Simulation summary

Formula	Symmetry	System	Theory	Refractive index at 1550 nm, if that lies below the direct gap	Birefringence at 1550 nm, if that lies below the direct gap
chalcopyrite CuAlTe$_2$	-	gap: HSE06, wavelength: 1550, thickness: 500	r2SCAN with independent particles and HSE06's gap, at 1550 nm	2.86	0.012
Ba2Bi2O2Te3	C2/m	gap: HSE06, wavelength: 1550, thickness: 500	r2SCAN with independent particles and HSE06's gap, at 1550 nm	3.37	1.384
Sr$_3$Ga$_2$As$_4$	C2/c	gap: own, wavelength: 1550, thickness: 500	r2SCAN with independent particles and r2SCANh's gap, at 1550 nm	3.02	0.187
stannite-type Cu$_2$CdSiTe$_4$	-	gap: own, wavelength: 1550, thickness: 500	r2SCAN with independent particles and r2SCANh's gap, at 1550 nm	3.16	0.104